Simulation summary

According to GGA-PBEsol, TaMo2VSi4 [Pmm2] has a formation energy of -0.32 eV/atom. According to r2SCAN meta-GGA, Ti2ZnGa [P4/mmm] has an a-axis lattice constant of 3.994 Å, a c-axis lattice parameter of 3.837 Å, a density of 6.262 g/cc and an average distance from each atom to its closest neighbor of 2.769 Å. At the GGA-PBEsol level, Ba₂Ca₂As₂O [I4/mmm] shows a m_h* (harmonic average over directions) of 0.197 m0, a VRH shear modulus G of 32.89 GPa, a polycrystalline Young's modulus (Hill) of 80.88 GPa, a c11 of 105.7 GPa and a c12 of 32.77 GPa. At the GGA-PBEsol level, AgZn₂BO₄ [I-42m] shows a Debye temperature derived from elastic moduli of 409.9 K. According to PET-OMAD-S (machine-learned potential), WMn₂Si [Fm-3m] has an atomic volume of 11.8 A^3/atom. According to GGA-PBEsol, La2AsTe [R-3m] (+0.5% biaxial strain in the (11-20) plane) has an atomic volume of 30.7 A^3/atom. At the WC level, Y₂IrAuC [P4/mmm] shows a density of states within about 0.2 eV of the Fermi energy of 0.325 states/eV per atom. At the HSE06 hybrid DFT level, NaBVO4 [I-4] shows a largest local magnetic moment (spin contribution) of 0.806 Bohr magnetons. According to DSH+SOC, LaInF₆ [Fm-3m] (biaxial ε_∥ = +1%, (001) plane) has a computed E_g (direct) of 12.70 eV. At the GGA-PBEsol level, Al₂BPAs₂ [P3m1] shows a computed bandgap energy of 0.30 eV. According to GGA-PBEsol, Al₄NSb₃ [I-42m] (+4.5% strain applied along the [110] axis) has a lowest q = 0 optical phonon frequency ν_opt (minus sign if imaginary) of 75.98 cm^-1. According to SevenNet-l3i5 (machine-learned potential), Y2BiTe [R-3m] has a lowest q = 0 optical phonon frequency ν_opt (minus sign if imaginary) of 84.75 cm^-1.